First-principles data

- InGaTi5Sb7 [R3m]: DFT-PBEsol formation energy -0.04 eV per atom
- AgNiF4 [P21/c], spins 90° spiral: DFT-PBEsol net magnetic moment 0.00 μB per atom
- BiCu2SbS2Cl4 [Amm2, #38]: PBEsol+D3(BJ) volume 19.8 Å³ per atom
- CoTiSr4O8 [Cmmm, #65], at p = 8 GPa: DFT-PBEsol density of states within about 0.4 eV of the Fermi level 0.320 states/eV per atom, spin polarisation near the Fermi level -70.20 %, largest spin moment on one atom 0.682 μB
- La2O3 [P-3m1], on the lattice of Pu2O3: PET-OMat-S (machine-learned potential) shear modulus (Hill average) 59.28 GPa, Young's modulus (Hill average) 161.2 GPa, elastic constant C11 309.6 GPa, elastic constant C12 213.0 GPa, elastic constant C13 149.6 GPa, elastic constant C33 190.9 GPa
- AlHf2NbO8 [I-4m2], -2.4% biaxial strain in the (001) plane: AM05 volume 11.6 Å³ per atom
- V3Hf3GeSi2 [P-62m, #189]: r2SCAN+SOC net magnetic moment 0.51 μB per atom
- antimony(III) sulfide [R-3c, #167]: DFT-r2SCAN onset of strong absorption (10 per μm) 1.948 eV, reflectance at 589 nm 37.23 %, refractive index at 589 nm 4.039, extinction coefficient at 589 nm 0.587, refractive index at 193 nm 1.220, extinction coefficient at 193 nm 1.550 [measured: Sb2S3 (Pnma): refractive index = 3.308 (at 1550 nm, crystalline state, ellipsometry)]
- CoCuSb2O7 [C2, #5], at p = 8 GPa: DFT-HSE06 largest spin moment on one atom 2.697 μB
- Zn2Ag3CuSi2S8 [P1, #1], uniaxial strain ε = +1% along [010]: DFT-r2SCAN hole mass (harmonic mean over directions) 0.925 m_e, energy relative to the unstrained cell 0.399 meV/atom, uniaxial stress, positive in tension 0.681 GPa
- ordered Si0.5Ge2.5N4 [Pm, #6]: DFT-HSE06 volume 11.9 Å³ per atom
- AgCrTe4 [P2/m, #10]: PBEsol+DMFT largest lasting moment of a d shell in the paramagnet 3.211 μB, largest instantaneous moment of a d shell 3.454 μB